Calculations on a substitutional cadmium impurity at the indium site (CdIn) in In-Sn compound InSn (P-6m2) (sublattice concentration 1/18) with LDA (remark: doubtful) yield a DOS near EF (about ±0.4 eV) of 0.502 states/eV per atom. With r²SCAN, we obtain for As6Ba3Ir3Ni2Ru (F222) a DOS near EF (about ±0.4 eV) of 0.651 states/eV per atom and a ΔH_mix relative to BaRuIrAs2 (I-4m2) and BaNiIrAs2 (I-4m2) of 0.314 meV atom⁻¹.